compound; space group; case; functional; remark; net magnetic moment [μB per atom]; measured
V3Ge2Sn; Imm2, no. 44; -; GGA-PBEsol; doubtful: it relaxed to a cell whose proportions differ from the given one's by over 8%; 0.20; -
CdCoNiPb; F-43m, no. 216; on the lattice of CdRhNiPb; r²SCAN; -; 0.42; -
spinel MgV2O4; Fd-3m, no. 227; +3% biaxial strain in the (001) plane, other dimensions held; GGA-PBEsol; not the ground state; 0.57; -
La2MnO4; I4/mmm, no. 139; -; AM05+U; -; 0.00; -
ScCo2Pb; Fm-3m, no. 225; -; r²SCAN+SOC; -; 0.39; -
Sr2LaFeO6; Fm-3m; -; vdW-DF2; not the ground state; 0.30; -
CaEu5Zn4Ga2; I4/mmm, no. 139; -; r²SCAN; -; 2.96; -
EuTi2Ir2; I4/mmm, no. 139; on the lattice of CaTi2Ir2; r²SCAN; -; 1.48; -
GdAgO; P4/nmm; -; HSE; -; 2.34; -
Ni2VPO7; Cm, no. 8; -; r²SCAN+rVV10; -; 0.36; -
VS2; R-3m; +1.6% biaxial strain in the (0001) plane, other dimensions held; r²SCAN+rVV10; -; 0.31; -
CrCdInF6; P312, no. 149; -; r²SCAN+rVV10; -; 0.33; -
NiCo4Pd; P2/m, no. 10; -; r²SCAN; -; 1.40; -
Mg3Ti4Al; P4/mmm, no. 123; on the lattice of Mg3Sc4Al; rSCAN; -; 0.64; -
L12 Ni3Al; -; +2% uniaxial strain along [001]; HSE; -; 0.30; unstrained Ni3Al (Pm-3m): saturation moment per atom = 0.0563 μB (magnetization measurement)
Ni4SnSiO8; F-43m, no. 216; at 4 GPa; r²SCAN+rVV10; -; 0.57; -
K2NiF2Br2; C2/m; -; HISS; -; 0.29; -
MnCo5Pt2; I4/mmm; -; GGA-PBEsol; -; 1.45; -
CeAgO; P4/nmm, no. 129; -; GGA-PBEsol; -; 0.26; -
PtNi2Zn; I-4m2, no. 119; -; PBEsol+SOC; -; 0.24; -
thortveitite-type Mn2As2O7; -; -; PBEsol0; not the ground state; 0.91; -
MnAlPb; I4mm, no. 107; -; WC; -; 0.99; -
CaCo2O6; P-31m, no. 162; -; r²SCAN+rVV10; -; 0.44; -
Nb2MoCo; P4/mmm, no. 123; +1.2% uniaxial strain along [001]; GGA-PBEsol; -; 0.18; -